Relaxed structures from a DFT study of C on N's site next to C on N's site in AlN (P63mc)

They can include metastable forms, forms that only their symmetry keeps from distorting, and reference structures, such as a clean host or a free molecule. Many lattices were held, and may come from another functional. Learned potentials proposed many of the starting structures, and made any amorphous part.

A supercell with the defect (36 Al, 2 C and 34 N atoms, charge +4), relaxed in r2SCAN:
72
Lattice="-7.7678 -2.6908 -4.9789 7.7678 2.6908 -4.9789 4.6607 -8.0725 4.9789" pbc="T T T"
N -1.558 -0.916 -8.059
N 1.548 -0.9 -8.064
Al -0.008 -1.783 -7.469
N 1.529 -4.498 -5.573
N 4.66 -4.497 -5.551
N -3.091 -1.826 -5.575
N -0.014 -1.808 -5.563
N 3.067 -1.801 -5.572
N 4.659 0.911 -5.568
Al 1.565 -6.299 -4.991
Al 4.662 -6.331 -5.002
Al 3.105 -3.581 -4.997
Al -1.558 -0.896 -4.97
Al 1.546 -0.854 -4.984
Al 4.539 -0.84 -4.998
Al 6.208 1.806 -4.972
Al -3.365 -3.455 -4.817
Al 0.26 -3.439 -4.818
C -1.565 -5.458 -4.145
Al 6.208 -1.749 -3.162
N -4.666 -6.276 -3.073
N 1.568 -6.272 -3.09
N 4.658 -6.32 -3.13
C -1.547 -6.209 -3.137
N 3.057 -3.569 -3.124
N -1.557 -0.884 -3.081
N 1.565 -0.873 -3.092
N 4.62 -0.891 -3.099
N 7.791 -0.879 -3.095
N -3.135 -3.535 -2.991
N 0.014 -3.521 -2.994
N 6.21 -3.594 -2.886
Al 4.509 -4.569 -2.601
Al 7.914 -4.545 -2.602
Al 3.124 -7.206 -2.505
Al 6.214 -7.179 -2.509
Al -4.71 -4.495 -2.464
Al 1.567 -4.497 -2.464
Al 3.089 -1.794 -2.492
Al 9.307 -1.799 -2.498
Al -3.118 -1.717 -2.462
Al 0.016 -1.693 -2.464
Al 4.675 0.885 -2.498
Al -3.233 -7.251 -2.443
Al 0.142 -7.241 -2.443
Al -1.558 -4.212 -2.314
Al 6.21 -3.817 -0.854
N 4.575 -4.551 -0.715
N 7.851 -4.538 -0.714
N -1.541 -9.872 -0.617
N 0.017 -7.172 -0.574
N 3.109 -7.201 -0.612
N 6.218 -7.158 -0.611
N 1.575 -4.481 -0.595
N 10.875 -4.485 -0.612
N -0.003 -1.771 -0.592
N 3.117 -1.809 -0.581
N -1.558 -4.485 -0.402
Al -0.01 -8.982 -0.029
Al -1.549 -6.363 -0.035
Al 1.603 -6.266 -0.018
Al 4.65 -6.307 -0.026
Al 7.768 -6.28 -0.007
Al 3.125 -3.604 0.003
Al 0.11 -3.521 -0.016
Al 1.527 -0.882 0.004
N -0.001 -8.989 1.842
N 1.601 -6.252 1.858
N 4.678 -6.268 1.874
N 7.781 -6.268 1.892
Al 3.125 -7.172 2.477
Al 6.227 -7.163 2.473

A supercell with the defect (36 Al, 2 C and 34 N atoms, charge +4), relaxed in HSE06:
72
Lattice="-7.7678 -2.6908 -4.9789 7.7678 2.6908 -4.9789 4.6607 -8.0725 4.9789" pbc="T T T"
N -1.558 -0.916 -8.06
N 1.549 -0.9 -8.065
Al -0.007 -1.782 -7.471
N 1.529 -4.497 -5.573
N -3.092 -1.823 -5.577
N -0.013 -1.805 -5.564
N 3.067 -1.802 -5.572
N 4.659 0.909 -5.568
N 4.66 -4.498 -5.55
Al 1.565 -6.298 -4.992
Al 4.662 -6.333 -5.002
Al 3.107 -3.581 -4.997
Al -1.559 -0.895 -4.97
Al 1.547 -0.85 -4.985
Al 4.54 -0.841 -4.998
Al 6.207 1.805 -4.972
Al -3.38 -3.445 -4.815
Al 0.273 -3.429 -4.815
C -1.563 -5.474 -4.133
Al 6.208 -1.75 -3.155
N -4.667 -6.277 -3.073
N 1.57 -6.272 -3.089
N 4.66 -6.321 -3.13
C -1.547 -6.221 -3.131
N 3.056 -3.569 -3.125
N -1.558 -0.886 -3.082
N 1.566 -0.873 -3.094
N 4.621 -0.893 -3.099
N 7.789 -0.879 -3.095
N -3.136 -3.534 -2.994
N 0.015 -3.52 -2.996
N 6.21 -3.594 -2.884
Al 4.508 -4.569 -2.602
Al 7.915 -4.545 -2.604
Al 3.125 -7.206 -2.505
Al 6.215 -7.178 -2.51
Al -4.71 -4.495 -2.464
Al 1.566 -4.497 -2.463
Al 3.088 -1.794 -2.493
Al 9.305 -1.798 -2.499
Al -3.119 -1.717 -2.461
Al 0.016 -1.691 -2.464
Al 4.675 0.884 -2.5
Al -3.24 -7.256 -2.44
Al 0.151 -7.246 -2.44
Al -1.558 -4.201 -2.316
Al 6.21 -3.827 -0.85
N 4.574 -4.552 -0.716
N 7.853 -4.54 -0.715
N -1.54 -9.872 -0.617
N 0.017 -7.171 -0.573
N 3.108 -7.202 -0.613
N 6.219 -7.155 -0.611
N 1.575 -4.481 -0.594
N 10.875 -4.486 -0.612
N -0.005 -1.771 -0.592
N 3.116 -1.809 -0.581
N -1.558 -4.485 -0.409
Al -0.011 -8.979 -0.031
Al -1.549 -6.361 -0.041
Al 1.604 -6.265 -0.018
Al 4.649 -6.308 -0.027
Al 7.77 -6.28 -0.008
Al 3.125 -3.603 0.004
Al 0.109 -3.522 -0.016
Al 1.524 -0.882 0.003
N -0.001 -8.989 1.841
N 1.602 -6.252 1.858
N 4.676 -6.27 1.874
N 7.782 -6.269 1.892
Al 3.124 -7.174 2.477
Al 6.228 -7.163 2.472

A supercell with the defect (36 Al, 2 C and 34 N atoms, charge +4), relaxed in PBEsol:
72
Lattice="-7.7678 -2.6908 -4.9789 7.7678 2.6908 -4.9789 4.6607 -8.0725 4.9789" pbc="T T T"
N -1.559 -0.916 -8.059
N 1.547 -0.901 -8.062
Al -0.008 -1.782 -7.465
N 1.523 -4.503 -5.572
N 4.664 -4.494 -5.558
N -3.084 -1.837 -5.571
N -0.021 -1.82 -5.559
N 3.066 -1.804 -5.571
N 4.661 0.911 -5.566
Al 1.566 -6.301 -4.992
Al 4.665 -6.331 -5.009
Al 3.098 -3.583 -5.001
Al -1.559 -0.898 -4.97
Al 1.54 -0.866 -4.984
Al 4.536 -0.842 -4.992
Al 6.211 1.806 -4.972
Al -3.318 -3.489 -4.821
Al 0.218 -3.47 -4.821
C -1.574 -5.328 -4.186
C -1.548 -6.164 -3.226
N -4.661 -6.274 -3.072
N 1.562 -6.269 -3.091
N 4.657 -6.322 -3.133
N 3.058 -3.569 -3.126
Al 6.208 -1.748 -3.137
N -1.555 -0.882 -3.081
N 1.568 -0.874 -3.092
N 4.617 -0.889 -3.091
N 7.795 -0.878 -3.086
N -3.135 -3.533 -2.976
N 0.013 -3.52 -2.979
N 6.209 -3.599 -2.885
Al 4.511 -4.57 -2.601
Al 7.912 -4.545 -2.602
Al -3.215 -7.241 -2.454
Al 0.124 -7.231 -2.454
Al 3.119 -7.206 -2.507
Al 6.214 -7.179 -2.511
Al -4.71 -4.492 -2.464
Al 1.567 -4.495 -2.465
Al 3.088 -1.797 -2.488
Al 9.311 -1.8 -2.495
Al -3.12 -1.712 -2.463
Al 0.018 -1.69 -2.463
Al 4.673 0.888 -2.494
Al -1.558 -4.2 -2.284
Al 6.21 -3.815 -0.83
N 4.573 -4.553 -0.712
N 7.853 -4.54 -0.711
N -1.539 -9.875 -0.62
N 0.01 -7.173 -0.581
N 3.107 -7.203 -0.614
N 6.217 -7.164 -0.611
N 1.576 -4.483 -0.593
N 10.876 -4.485 -0.614
N 0 -1.77 -0.588
N 3.125 -1.813 -0.577
N -1.557 -4.487 -0.387
Al -0.004 -8.992 -0.036
Al -1.549 -6.365 -0.012
Al 1.599 -6.268 -0.024
Al 4.65 -6.311 -0.029
Al 7.766 -6.284 -0.007
Al 3.125 -3.606 0.006
Al 0.112 -3.522 -0.009
Al 1.538 -0.883 0.005
N -0.004 -8.989 1.839
N 1.602 -6.251 1.854
N 4.683 -6.265 1.871
N 7.778 -6.266 1.892
Al 3.126 -7.168 2.475
Al 6.228 -7.166 2.471

A supercell with the defect (36 Al, 2 C and 34 N atoms, charge +4), relaxed in RPBE:
72
Lattice="-7.7678 -2.6908 -4.9789 7.7678 2.6908 -4.9789 4.6607 -8.0725 4.9789" pbc="T T T"
N -1.56 -0.916 -8.059
N 1.546 -0.901 -8.061
Al -0.009 -1.782 -7.464
N 1.519 -4.505 -5.572
N 4.666 -4.492 -5.562
N -3.082 -1.841 -5.571
N -0.025 -1.825 -5.558
N 3.066 -1.805 -5.57
N 4.662 0.909 -5.564
Al 1.566 -6.301 -4.991
Al 4.667 -6.329 -5.01
Al 3.096 -3.584 -5.002
Al -1.559 -0.899 -4.969
Al 1.538 -0.87 -4.984
Al 4.538 -0.844 -4.989
Al 6.212 1.806 -4.972
Al -3.308 -3.495 -4.823
Al 0.207 -3.478 -4.823
C -1.571 -5.299 -4.203
C -1.548 -6.152 -3.254
N -4.659 -6.273 -3.071
N 1.56 -6.268 -3.091
N 4.657 -6.321 -3.134
N 3.059 -3.57 -3.126
Al 6.208 -1.749 -3.124
N -1.555 -0.881 -3.079
N 1.569 -0.874 -3.091
N 4.618 -0.89 -3.084
N 7.793 -0.879 -3.08
N -3.136 -3.531 -2.975
N 0.014 -3.518 -2.978
N 6.209 -3.599 -2.883
Al 4.511 -4.57 -2.599
Al 7.912 -4.545 -2.6
Al -3.21 -7.237 -2.459
Al 0.119 -7.228 -2.459
Al 3.118 -7.205 -2.508
Al 6.213 -7.18 -2.511
Al -4.71 -4.491 -2.463
Al 1.567 -4.493 -2.464
Al 3.088 -1.798 -2.487
Al 9.312 -1.801 -2.495
Al -3.12 -1.711 -2.462
Al 0.019 -1.69 -2.462
Al 4.673 0.89 -2.493
Al -1.558 -4.196 -2.285
Al 6.211 -3.818 -0.824
N 4.573 -4.553 -0.708
N 7.853 -4.542 -0.707
N -1.539 -9.876 -0.62
N 0.007 -7.172 -0.585
N 3.106 -7.205 -0.614
N 6.216 -7.167 -0.612
N 1.574 -4.482 -0.592
N 10.877 -4.484 -0.614
N 0.001 -1.771 -0.586
N 3.129 -1.815 -0.577
N -1.557 -4.489 -0.392
Al -0.003 -8.993 -0.037
Al -1.55 -6.363 -0.011
Al 1.597 -6.269 -0.026
Al 4.65 -6.313 -0.029
Al 7.765 -6.287 -0.007
Al 3.124 -3.606 0.006
Al 0.109 -3.523 -0.007
Al 1.541 -0.884 0.006
N -0.005 -8.988 1.838
N 1.601 -6.251 1.854
N 4.685 -6.263 1.871
N 7.776 -6.264 1.892
Al 3.127 -7.166 2.475
Al 6.228 -7.166 2.471
